DFT results

When HfFe$_3$B$_2$ [P6/mmm] is calculated with r2SCAN (remark: the magnetic order is undecided), the largest atomic magnetic moment is 1.66 μB, the saturation magnetic polarisation J$_s$ is 0.79 T, the modulus of the electron spin polarization P(E$_F$) is 50 % and the ferromagnetic stabilization energy relative to the lowest competing magnetic order is 1 meV per magnetic atom.
We ran r2SCAN on the (001) surface of Zn3MnS4 [I-42m] and found that its γ$_{surf}$ is 0.8 J/m2.
When Sc$_2$Ti$_3$Si$_4$ [Pnma] is calculated with r2SCAN, the formation energy is -0.9 eV/atom.
We ran r2SCAN on CaGa$_2$SnN$_4$ [I$\bar{4}$2m] and found that its G is 56 GPa and its E is 148 GPa.
We ran derived from the RPA on formation and cohesion (on r2SCAN's orbitals) on scheelite-type CaMoO$_4$ [I4$_1$/a] and found that its ΔE$_f$ per O atom (RPA) is -3.94 eV.
When chalcopyrite MgGeP$_2$ is calculated with G0W0@HSE06, the lowest direct HSE06+G0W0 bandgap is 2.52 eV and the difference between the lowest direct and fundamental band gaps (E$_{dir}$ − E$_g$) from G₀W₀ on top of HSE06 is 0.00 eV. In experiments on MgGeP2 (sphalerite, F-43m), the band gap is 2.0 eV.
When Ag3SbS4 [I-42m] is calculated with r2SCAN, the bulk modulus B is 54 GPa.
When YMoO3 [Pnma] (start: r²SCAN) is calculated with spin-polarised G0W0@r2SCAN, the r²SCAN-based G₀W₀ offset of the lowest unoccupied d level above the conduction band edge is 0.00 eV.
When IrSbTe [P2$_1$3] is calculated with r2SCAN, the decomposition energy for release of solid Sb is 0.92 eV per Sb atom.
When ScRhTe [F$\bar{4}$3m] is calculated with the relaxation of a second structure type (r2SCAN), the change in DFT band gap on transformation to the PbFCl-type structure is -0.84 eV and the change in volume ΔV/V$_0$ upon adopting the PbFCl prototype structure is -4.7 %.
When Mg6Ni16As7 [Fm-3m] is calculated with r2SCAN, the G is 61 GPa and the E is 162 GPa.
We ran r2SCAN on rock-salt RbI [Fm$\bar{3}$m] and found that its bulk modulus B is 11 GPa. In experiments on it, the bulk modulus is 11 GPa (polycrystal, 298 K).